Calculated properties

HSE06 run on trigonal CdTaSbO6 [P312, #149] finished: magnetization M = 0.0 μ_B/atom
r²SCAN+rVV10 run on B2S3 [P63/m] finished: ρ = 1.91 g/cm^3, ΔE vs. competing phases = 20 meV atom⁻¹, atomization energy per atom = 4.83 eV atom⁻¹ [expt.: B2S3 (phase not stated): density = 1.93 g/cm³, cohesive energy = 4.4 eV per atom (heats of formation)]
r²SCAN+D4 run on tetragonal GeSiS4 [P-42c, #112] finished: magnetization M = 0.0 μ_B/atom
r²SCAN run on rhombohedral CsTaF6 [R-3, #148] (remark: without LO-TO splitting) finished: maximum zone-center phonon frequency (no LO-TO splitting) = 682 1/cm
r²SCAN+rVV10 run on trigonal Ta2SiCS4 [P-3m1, #164] finished: plasmonic FOM (−Re ε/Im ε) at 633 nm = 0.00, reflectivity at 633 nm = 32 %
r²SCAN+rVV10 run on orthorhombic CsScBrCl2 [Cmcm, #63] finished: volume = 29 A^3/atom
HSE06 run on orthorhombic InAl2N3 [Cmc2_1, #36] finished: formation energy from the elements = -1.0 eV atom⁻¹
r²SCAN+rVV10 run on CaLaN2H [R3m] finished: volume = 14 A^3/atom